crystal; space group; system; method; result
Ta6NiPt3; No. 38; (100) plane strained biaxially by +0.75%; GGA-PBEsol; "maximum distance from Pt to its first-shell neighbors 3.291 Å; lattice strain Δd/d0 of the (100) planes -0.637 %"
La4NiPt3Si4; No. 5; under 1.5 GPa pressure; r²SCAN; "maximum distance from Pt to its first-shell neighbors 2.475 Å; relative volume change -1.340 %"
HfTaPt10; No. 12; (001) plane strained biaxially by -2%; r²SCAN; "maximum distance from Pt to its first-shell neighbors 2.939 Å; lattice strain Δd/d0 of the (001) planes 2.508 %"
MnPtNi4; No. 65; uniaxial [100] strain of +0.75%; r²SCAN; "maximum distance from Pt to its first-shell neighbors 2.616 Å; ⟨ε⊥⟩ -0.270 %"
TiIrRhPt; No. 47; uniaxial [100] strain of -3%; r²SCAN; "maximum distance from Pt to its first-shell neighbors 2.773 Å; ⟨ε⊥⟩ 1.032 %"
TaPt2; Cmcm; +1.5% uniaxial strain along [100]; GGA-PBEsol; "maximum distance from Pt to its first-shell neighbors 3.111 Å; ⟨ε⊥⟩ -0.442 %"
WCoPt; No. 44; uniaxial [010] strain of +2%; r²SCAN; "maximum distance from Pt to its first-shell neighbors 2.722 Å; ⟨ε⊥⟩ -0.773 %"
Rh3PtGa2; No. 10; (001) plane strained biaxially by +1%; r²SCAN; "maximum distance from Pt to its first-shell neighbors 2.880 Å; lattice strain Δd/d0 of the (001) planes -0.830 %"
MoPt3; Pmmn; +0.8% biaxial strain in the (100) plane; r²SCAN; "maximum distance from Pt to its first-shell neighbors 2.874 Å; lattice strain Δd/d0 of the (100) planes -0.652 %"
ZrSc2Pt3Pd3In3; No. 44; (100) plane strained biaxially by +1%; r²SCAN; "maximum distance from Pt to its first-shell neighbors 2.888 Å; lattice strain Δd/d0 of the (100) planes -0.991 %"
Pt3TeS5; No. 8; uniaxial [010] strain of +1.5%; r2SCAN+D3(BJ); "maximum distance from Pt to its first-shell neighbors 2.633 Å; ⟨ε⊥⟩ -0.838 %"